DFT results

formula	symmetry	case	theory	remark	result
CCCCC(a) → CCC(a) + C2(a) at the Si-terminated MoSi₂(112) surface, tetragonal polymorph	-	-	rev-vdW-DF2	-	r‡(C–C), breaking bond 2.32 angstrom; rigid-slab imaginary frequency at the first-order saddle point, given as a positive number 318 cm⁻¹; Bader charge on the adsorbate in the transition state (net) -5.24 e; zero-point energy contribution to the forward activation barrier -0.10 eV
amorphous gallium-zinc oxide (2:1 Ga:Zn)	-	Ga atom (neighbours O at 1.82, 1.84, 1.84 and 1.86 Å; nearest metal Zn at 3.19 Å; 4.67 Å from the defect) at an O vacancy (charge +1; the missing O was bonded to 2 Ga and 1 Zn; nearest metals Ga at 1.9 Å, Zn at 2.0 Å, Ga at 2.2 Å, Ga at 3.2 Å and Ga at 3.5 Å)	LAK on r2SCAN geometries	not checked against measurements; a learned potential made the glass; the isotropic part lacks core polarization; this form is never the stable one in HSE06	⁶⁹Ga isotropic hyperfine coupling constant 34.3 MHz; smallest-magnitude ⁶⁹Ga A-tensor principal value 31.9 MHz; ⁶⁹Ga HFC tensor principal value of intermediate magnitude 32.5 MHz; gallium-69 principal hyperfine parameter A of largest magnitude 38.5 MHz
aqueous cleavage of the Si-Si bond of SiH2(OH)-SiH2PH2 (a cluster model of phosphorus-doped silicon) by HF2⁻	-	microsolvated by 3 extra waters, 1 mol/L etchant, associative route	ωB97M-V/SMD//B3LYP-D4	this method missed its lab check	gas-phase electronic contribution to ΔG‡ at 25 °C -91.1 kJ/mol; contribution of implicit solvation to the free energy of activation at 25 °C 96.2 kJ/mol; ΔZPVE term in ΔG‡ (25 °C) 7.7 kJ/mol; thermal enthalpy contribution to ΔG‡ at 25 °C -1.8 kJ/mol; entropy term (-TΔS) of the free energy barrier at 25 °C 55.7 kJ/mol
substrate-free HfO₂ film with a thickness of 8 cation layers, cut parallel to the (110) plane of the polar Pca21 crystal	-	polar axis ∥ c, double-sided HF adsorption at 1 per 36 Å² per face	PBEsol on r2SCAN+rVV10 geometries	not checked against measurements	surface energy (mean of both faces, relative to the crystal and free HF at 0 K) 0.51 J/m^2; excess energy over the bulk monoclinic (P21/c) polymorph and free HF molecules at 0 K 204.2 meV per cation; relative energy of the parent bulk polymorph, referenced to bulk monoclinic P21/c 60.0 meV per cation; adsorption energy per HF relative to the bare film (negative if favorable) -2.677 eV
bare Ir(111)	-	Al atom (bonded to 3 Cl, and to Ir of the surface) of intact adsorbed AlCl3, coverage 0.98 per nm²	RPBE ΔSCF on r2SCAN+rVV10 geometries	not checked against measurements	Al 2p3/2 BE shift from Al with 3 bonded Cl neighbors in AlCl₃ vapor (WF of the adsorbate-free surface added) -3.55 eV
wurtzite GaN with 8.33% La on the cation sublattice	-	(0001)-oriented film at +3% biaxial strain, single Ga₄₄La₄N₄₈ special quasirandom structure	DFT-r2SCAN	not checked against measurements	a-axis lattice parameter 3.354 angstrom; lattice constant c 5.168 angstrom
BPSG (Si₂₈B₆P₄O₇₅ model, Si:B:P = 14:3:2)	-	reaction P=O + HF → P(F)-OH of one molecule with one P=O bond, one typical site, bond length 1.45 Å, first shell of attacked P: O at 1.45, 1.54, 1.57, 1.60 Å, first shell of double-bonded O: 1 P	r2SCAN+rVV10	this method missed its lab check on reaction energies; the glass is a bond-switching model	energy of the product minus that of the free molecule plus the empty glass -0.22 eV
gas-phase reaction MoCp2H2 + NH3 → MoCp2H(NH2) + H2	-	-	PBE0-D3(BJ)	-	absolute wavenumber of the transition state's imaginary normal mode 717 cm⁻¹; R_TS(N-H) for bond breaking 1.584 angstrom; R_TS(Mo-H) for bond breaking 1.825 angstrom; TS H-H distance (new bond) 0.903 angstrom; internuclear distance of the partially formed Mo-N bond in the activated complex 2.078 angstrom
amorphous Al₂O₃ with 7.2 OH/nm²	-	inhibitor layer of acetylacetone (enol) (bound by Hacac + OH* → C5H7O2* + H2O), grafting density 0.9 molecules/nm², 1.11 nm² simulation cell	r2SCAN+rVV10	one patch of a glass that a learned potential made; the slab has a lower form	average O-Al bond length to the surface 1.88 angstrom; mean Q_Bader of a molecule's largest adsorbed fragment -0.89 e; dipole moment change per cell with respect to the uninhibited surface (positive end outward = positive) 0.63 e Å
layered hexagonal (held flat) AlN with O on 6.25% of anion sites and compensating vacancies on 2.08% of cation sites	-	supercell of Al₄₇N₄₅O₃, σ_ij = 0 for all components	DFT (LDA)	not checked against measurements	energy difference from the wurtzite phase, E − E_wurtzite 162.2 meV per formula unit
NiSi	Pnma, no. 62	freestanding nanowire (growth direction [001], diameter 1.26 nm), 58 atoms per unit cell, composition Ni₂₉Si₂₉, T = 300 K, transport along the wire axis	DFT-r2SCAN	not checked against measurements; partly reconstructed from the ideal cut	ballistic conductance G_b with E_F shifted by -0.2 eV 4.02 G₀; ballistic conductance G_b with E_F shifted by -0.1 eV 4.50 G₀; ballistic conductance G_b with E_F shifted by +0.1 eV 5.55 G₀; ballistic conductance G_b with E_F shifted by +0.2 eV 4.94 G₀
free pair of neutral gallium and indium atoms	-	lowest-energy electronic solution found, vs. two non-interacting atoms	scalar-relativistic CCSD(T)	not checked against measurements	E_int at R = 2.4 Å -0.952 eV
gas-phase reaction SiCl3(CH2CH2CH3) + SiH(OSiH3)3 → SiHCl2(CH2CH2CH3) + SiCl(OSiH3)3	-	second reactant: a molecular model of a hydride; surface modeled: silica	ωB97M-V//ωB97X-D3(BJ)	-	Eckart transmission coefficient for the highest-energy transition state at 100 °C 1; Eckart transmission coefficient for the highest-energy transition state at 200 °C 1; Eckart transmission coefficient for the highest-energy transition state at 300 °C 1; Eckart transmission coefficient for the highest-energy transition state at 400 °C 1
gaseous Mg(allyl)	-	name: (allyl)magnesium	ωB97M-V//ωB97X-D3(BJ)	-	Mg 3s contribution to the orbital from which the electron is removed in vertical ionisation 82 %; C 2p contribution to the orbital from which the electron is removed in vertical ionisation 9 %; fraction of the orbital vacated by vertical ionization not spanned by the occupied free-atom shells 7 %; r.m.s. radius of the orbital that loses an electron on vertical ionisation 1.9 angstrom
a-Si:H (10% H, H₁₂Si₁₀₈ cell)	-	one H2O molecule, at one cell's bottleneck, in a ring of 16 Si atoms, centred 1.42 Å from the nearest atom of the undisturbed glass, closest contact H to H 1.39 Å, at the transition state	r2SCAN+rVV10	a learned potential made the glass; for the intact gas, which may also react with the glass; one of the path's saddles is unconfirmed, so the barrier may be too low	total Bader charge of the molecule -0.09 e; length of the molecule's longest bond 0.975 angstrom; maximum displacement d_max of any glass atom 0.86 angstrom; distortion energy of the glass matrix 0.78 eV
Al(N(CH3)2)(CH3)2 adsorbed on Al-terminated Al3Ta(110)	-	-	rev-vdW-DF2	some starts fell apart, so it may be short-lived	shortest bond from adsorbate Al to surface Al 2.63 angstrom; shortest adsorbate-to-substrate Al–Ta bond distance 2.92 angstrom; shortest adsorbate-to-substrate C–Al bond distance 2.24 angstrom; shortest adsorbate-to-substrate N–Al bond distance 1.99 angstrom; longest Al-C bond length in the adsorbate 2.18 angstrom; aluminum–nitrogen bond length in the adsorbate 2.00 angstrom
(Zn, Hf)-codoped w-AlN with Zn on 12.5% and Hf on 12.5% of cation sites	-	0 GPa, Al₃₆Zn₆Hf₆N₄₈ quasirandom supercell, single configuration, one polar domain	DFT-PBEsol	not checked against measurements	piezoelectric tensor element e33 2.31 C m⁻²; piezoelectric tensor element e31 -0.78 C m⁻²; piezoelectric tensor element e15 -0.30 C m⁻²; effective e31 of a clamped film -1.90 C m⁻²
bare Al(111)	-	O atom (bonded to H and C, and to Al of the surface) of intact adsorbed MeOH, coverage 0.91 per nm²	r2SCAN ΔSCF on r2SCAN+rVV10 geometries	its lab check passed, but had no case like this	oxygen 1s electron binding energy below the Fermi level after calibration against a single experimental peak 534.17 eV
gas-phase ion-pair formation e⁻ + NiCpF → NiCp⁺ + F⁻ + e⁻	-	-	B2GP-PLYP-D3(BJ)//ωB97X-D3(BJ)	not checked against measurements	0 K thermochemical limit for the reaction 8.69 eV
cleavage of the Si–O bond in the Al silicate model cluster Si(OH)₃-OAl(OH)₂(H₂O) by aqueous HF	-	microsolvated by 3 extra waters, 1 mol/L etchant, associative route	PBE0-D3(BJ)/SMD//B3LYP-D4	this method missed its lab check; the metal has fewer neighbors than in many solids, so may react far more easily than its film; the metal may hold too few waters; forms with a further bridge, which can be much lower, were left out	free energy of activation ΔG_act (25 °C, max. rise from reactants or any prior minimum) 63.4 kJ/mol; lg(k/s⁻¹) per bond from Eyring theory at 25 °C and c(etchant) = 1 mol/L 1.7
dimerized Si(100)-(2×1) surface saturated with one H atom per dimer atom	-	reaction B2H6 → B2H5* + H* (opening one of the surface's Si-Si bonds), in-plane cell area 1.18 nm²	rev-vdW-DF2//r2SCAN+rVV10	not checked against measurements	reaction energy with the products still adsorbed, referenced to the separated reactants 0.58 eV
C₂H₅* dissociation to CH₃CH* + H* at the (0001) surface of cobalt	-	-	optB88-vdW//rev-vdW-DF2	not checked against measurements	reaction energy relative to isolated adsorbed species, without coadsorbate interactions -0.16 eV
gaseous Fe(CO)3(NH3)	-	name: amminetricarbonyliron	ωB97X-D3(BJ)	-	vibrational zero-point energy 1.701 eV
hydroxylated α-quartz SiO₂(0001) with 9.7 geminal silanols per nm²	-	etch step (*O)2SiF2 + HF(g) + HF(g) → (*O)SiF3 + *OH + HF(g) (HF breaking the Si-O back bond, with a second HF as the proton's relay), 1.44 nm² slab cell	RPBE//r2SCAN+rVV10	r2SCAN+rVV10 missed its lab check on barriers; a higher saddle may lie on the way; the saddle covers only a later part of the step	E(TS) − E(adsorbed state) 1.77 eV; transition-state energy relative to the separated reactants 1.09 eV